First-principles data

When a Ga2AlPAs2(010) slab (space group No. 44) (film thickness 8.0 Å) is calculated with DFT (PBEsol) (remark: doubtful: it includes the strain energy of another functional's geometry), the surface energy is 0.77 J m-2. When a Cd5SSe2Te2(11-20) slab (space group No. 160) (film thickness 8.9 Å) is calculated with DFT (PBEsol) (remark: doubtful: it includes the strain energy of another functional's geometry), the surface energy is 0.26 J m-2. We ran DFT (PBE) on a 4H-metallic silver(0001) slab (space group No. 194) (film thickness 16.7 Å) and found that its surface energy is 0.72 J m-2. Experiment gives Ag (Fm-3m) a mean surface energy of 1.14 J/m² (crystal-vapor). When an InGaSbAs(11-20) slab (space group No. 160) (film thickness 8.6 Å) is calculated with SevenNet-0 (machine-learned potential), the surface energy is 0.38 J m-2. We ran CHGNet 0.3.0 (machine-learned potential) on the (110) surface of ZnTe (space group F-43m) (8.5 Å film) and found that its surface energy is 0.09 J m-2. Experimentally, it has a surface energy of 0.56 J/m² ((110) face, fracture energy, fracture experiments). We ran DFT (PBE) on a CuPt-ordered InAlP2(11-20) slab (space group No. 160) (film thickness 10.0 Å) (remark: doubtful: it includes the strain energy of another functional's geometry) and found that its surface energy is 0.67 J m-2. We ran rSCAN on the (10-10) surface of wurtzite AlP (space group P63mc) (13.5 Å film) (remark: doubtful: it includes the strain energy of another functional's geometry) and found that its surface energy is 0.91 J m-2. When the (0001) surface of CrSi2 (space group P6422) (10.5 Å film) is calculated with DFT (PBEsol), the surface energy is 2.17 J m-2. We ran PET-MAD-S 1.6 (machine-learned potential) on a gamma-caesium lead bromide(010) slab (film thickness 4.7 Å) and found that its surface energy is 0.14 J m-2. When a TaRuN(100) slab (space group No. 129) (film thickness 6.0 Å) is calculated with PET-MAD-S 1.6 (machine-learned potential), the surface energy is 2.99 J m-2. When a LiCuO(110) slab (space group No. 139) (film thickness 18.1 Å) is calculated with DFT (PBEsol) (remark: doubtful: it includes the strain energy of another functional's geometry), the surface energy is 0.42 J m-2. We ran r2SCAN meta-GGA on a Tl2TiF6(11-20) slab (space group No. 164) (film thickness 8.8 Å) (remark: doubtful: it includes the strain energy of another functional's geometry) and found that its surface energy is 0.23 J m-2. We ran r2SCAN+D3(BJ) on a CdSbS2Br(010) slab (space group No. 12) (film thickness 5.9 Å) (remark: doubtful: it includes the strain energy of another functional's geometry) and found that its surface energy is 0.66 J m-2. When a La2PtAu(010) slab (space group No. 38) (film thickness 7.9 Å) is calculated with PET-OMat-S (machine-learned potential), the surface energy is 0.80 J m-2. We ran DFT (PBE) on a WAl4(110) slab (space group No. 87) (film thickness 4.6 Å) and found that its surface energy is 1.61 J m-2. We ran DFT (PBEsol) on a B20 cobalt monosilicide(001) slab (film thickness 4.4 Å) (remark: doubtful: it includes the strain energy of another functional's geometry) and found that its surface energy is 2.21 J m-2. We ran MACE-MPA-0 (machine-learned potential) on a ZrTaCN(11-20) slab (space group No. 156) (film thickness 6.3 Å) and found that its surface energy is 2.51 J m-2. When a HfZr2N3(001) slab (space group No. 71) (film thickness 9.7 Å) is calculated with SevenNet-l3i5 (machine-learned potential), the surface energy is 2.14 J m-2. We ran PET-OMat-S (machine-learned potential) on the (001) facet of Sr (strontium) (space group No. 229) (film thickness 7.0 Å) and found that its surface energy is 0.30 J m-2. When the (100) facet of HfTiO4 (hafnium titanate) (space group No. 113) (film thickness 7.0 Å) is calculated with CHGNet 0.3.0 (machine-learned potential), the surface energy is 0.84 J m-2. When a CoNi2Si6(100) slab (space group No. 71) (film thickness 7.6 Å) is calculated with PW91 (remark: doubtful: it includes the strain energy of another functional's geometry), the surface energy is 1.34 J m-2. When a Fe5Co(010) slab (space group No. 65) (film thickness 6.0 Å) is calculated with PET-OMat-S (machine-learned potential), the surface energy is 2.55 J m-2. We ran r2SCAN+D3(BJ) on a CaBi2(001) slab (space group No. 63) (film thickness 11.3 Å) (remark: doubtful: it includes the strain energy of another functional's geometry) and found that its surface energy is 0.72 J m-2. When a CoFe(100) slab (space group No. 65) (film thickness 5.6 Å) is calculated with MACE-MPA-0 (machine-learned potential), the surface energy is 2.49 J m-2. When the (100) facet of PdSe2 (palladium diselenide) (space group No. 205) (film thickness 6.3 Å) is calculated with DFT (PBEsol), the surface energy is 0.32 J m-2. When a LiNiSSe(11-20) slab (space group No. 156) (film thickness 3.5 Å) is calculated with DFT (PBEsol), the surface energy is 0.47 J m-2. When a TiNbRu2(110) slab (space group No. 123) (film thickness 8.7 Å) is calculated with DFT (PBE), the surface energy is 2.23 J m-2. We ran PET-OMat-S (machine-learned potential) on the (010) surface of orthorhombic PtSi (space group Pnma) (5.4 Å film) and found that its surface energy is 1.37 J m-2. When a TaMoCN(11-20) slab (space group No. 156) (film thickness 4.4 Å) is calculated with revPBE (remark: doubtful: it includes the strain energy of another functional's geometry), the surface energy is 2.54 J m-2. We ran r2SCAN meta-GGA on the (001) surface of Ni2GeSi (space group P21/m) (17.0 Å film) and found that its surface energy is 1.52 J m-2. We ran DFT (PBE) on a GaAlO3(0001) slab (space group No. 148) (film thickness 8.9 Å) and found that its surface energy is 0.90 J m-2. We ran DFT (PBEsol) on a PdSeS(100) slab (space group No. 29) (film thickness 11.4 Å) and found that its surface energy is 0.79 J m-2.